Simulation summary

rock-salt ZrN [Fm-3m], Sb substituting for Zr, 1 in 16 | LDA (remark: doubtful: it includes the strain energy of another functional's geometry) | ΔE_sub 7.0 eV
LaPtSn [No. 157] | LDA | N(E) within ~0.4 eV of E_F 0.406 states/eV per atom
InNi2Np2 [No. 127], tin at the indium position (Sn_In), on 1 of 6 sublattice sites | HSE06 (remark: not the ground state; doubtful: it includes the strain energy of another functional's geometry) | ΔE_sub -0.9 eV
AuCuPt4 [No. 123] | PBEsol | N(E) within ~0.2 eV of E_F 1.248 states/eV per atom
Cu2Ga2Y (100) surface [No. 129], 4.0 Å thick | mBEEF | workfunction 4.2 eV
HfGe2 (hafnium digermanide) [No. 180], (0001) surface plane, 7.0 Å thick | PBEsol (remark: doubtful) | N(E) within ~0.2 eV of E_F 0.726 states/eV per atom
MgZnNa4Si2Se8 [Amm2] | LDA (remark: doubtful: it includes the strain energy of another functional's geometry) | formation energy from the elements -0.8 eV per atom
CuIn [No. 194], tin at the indium position (Sn_In), on 1 of 12 sublattice sites | HSE06 | ΔE_sub 0.1 eV